Calculations on the interface of InP with GaSb0.6875P0.3125, (110) orientation, at the in-plane lattice constant of InP with HSE06 + spin-orbit coupling (remark: the electron barrier from the first layer into the second and hole barrier from the first layer into the second missed their lab checks) yield a conduction band offset Ec(GaP0.3125Sb0.6875) − Ec(InP) of 0.450 eV. With r2SCAN+rVV10, we obtain for MnN2S2 (space group P-1) an AFM ordering temperature (TN) of 48 K, a molecular-field ordering temperature of 165 K, a Curie–Weiss θ of 91 K, a magnon band width of 47 meV and a fastest spin-wave speed of 3.9 km s⁻¹. With DFT-r2SCAN, we obtain for Ir-193 Moessbauer spectrometry of La2RhIrAs2O2 (space group P-4m2) a nuclear quadrupole splitting of Ir of 0.34 mm/s, an electric field gradient Vzz at Ir of 2.20 ×10²¹ V/m² and an EFG asymmetry parameter η at the Ir site of 0.00. Calculations on ordered Hg0.2Cd0.8O (space group C2/m) with DFT-r2SCAN yield an electric field gradient Vzz at Hg of 4.31 ×10²¹ V/m², an EFG asymmetry parameter η at the Hg site of 0.67, an unsigned quadrupole coupling constant (QCC) of Hg of 40.3 MHz and a position of the highest-frequency peak in the mercury NQR spectrum of 21.6 MHz. With DFT-r2SCAN, we obtain for Ag2AuAl (space group C2/m) an electric field gradient Vzz at Au of -8.46 ×10²¹ V/m², an EFG asymmetry parameter η at the Au site of 0.06, an unsigned quadrupole coupling constant (QCC) of Au of 112 MHz and a position of the highest-frequency peak in the gold NQR spectrum of 56.0 MHz. Calculations on BiBrTe on arsenene with HSE06 with a spin-orbit shift yield a calculated bandgap of arsenene of 2.117 eV and a calculated bandgap of BiBrTe of 1.226 eV. Calculations on Mn2RhAuN (space group P4/mmm) with DFT-r2SCAN yield an electric field gradient Vzz at Au of 11.8 ×10²¹ V/m² and an EFG asymmetry parameter η at the Au site of 0.00. With r2SCAN+U+rVV10, we obtain for Rb2Cu2NiCl6 (space group P-1) an electron effective mass mn* (density of states) of 17 mₑ, a conduction band effective density of states Nc at room temperature of 1.8e+21 per cm³, a separation between the lowest conduction band and the next one of the same spin of 0.03 eV, an effective mass of a hole (m*h) of 6.6 mₑ, a hole density-of-states effective mass of 7.6 mₑ and a hole effective density of states (Nv) at room temperature of 5.3e+20 per cm³. Calculations on Zr4IrZn (space group I422) with DFT-r2SCAN yield an electric field gradient Vzz at Ir of -4.13 ×10²¹ V/m² and an EFG asymmetry parameter η at the Ir site of 0.00. With DFT-r2SCAN, we obtain for Er3Al5O12 (space group Ia-3d) (at 300 K) a lattice thermal conductivity of a polycrystal with 100 nm grains of 3.8 W/m-K, a volumetric specific heat at constant volume of 2.72 MJ/(m³ K), a heat-capacity-weighted phonon–phonon linewidth in per cent of frequency of 1.4 and a percentage ratio of third-order to harmonic forces under classical thermal sampling of 13. With DFT-r2SCAN, we obtain for Au-197 Moessbauer spectrometry of Ta6Nb3Au (space group P21/m) a nuclear quadrupole splitting of Au of 0.70 mm/s, an electric field gradient Vzz at Au of 6.60 ×10²¹ V/m² and an EFG asymmetry parameter η at the Au site of 0.04. Calculations on a neutral missing Nb atom (Va_Nb) in NbVP (space group Pnma) (Nb-rich) with DFT-r2SCAN (remark: ends as V on Nb's site beside a vacancy of V) yield a defect formation energy of 1.9 eV. With DFT-HSE06, we obtain for a missing vanadium atom (Va_V) in maricite-type AgMgVO4 (remark: further charges may be stable) a (2+/0) defect level above the top of the valence band of 0.82 eV, a (2+/0) defect level below the bottom of the conduction band of 3.00 eV, a (0/2-) defect level above the top of the valence band of 1.78 eV and a (0/2-) defect level below the bottom of the conduction band of 2.03 eV. With DFT-r2SCAN, we obtain for Ti2PtAu (space group P4/mmm) an electric field gradient Vzz at Pt of -11.9 ×10²¹ V/m² and an EFG asymmetry parameter η at the Pt site of 0.00. Calculations on VRuPt2 (space group P4/mmm) with DFT-r2SCAN yield an electric field gradient Vzz at Pt of 4.95 ×10²¹ V/m² and an EFG asymmetry parameter η at the Pt site of 0.19. Calculations on Hf6MnGe2 (space group P-62m) with r2SCAN + spin-orbit coupling yield a m_orb(Mn) for M ∥ c of -0.040 Bohr magnetons.